Simulation summary

formula & system & method & remark & activation energy for permeation, from the gas phase to the top of the easiest path through the glass [eV] & percolation barrier for diffusion through the glass, measured from the deepest site [eV] \\
\hline
a-SiO2 & one CO2 molecule, at one cell's limiting aperture, a ring window of 7 Si and 7 O atoms, centered 2.06 Å from the closest atom of the undeformed glass, nearest contact C–O 2.55 Å & PBE0-D3(BJ) on r2SCAN+rVV10 geometries & not checked against measurements; a learned potential made the glass & 0.74 & 1.13 \\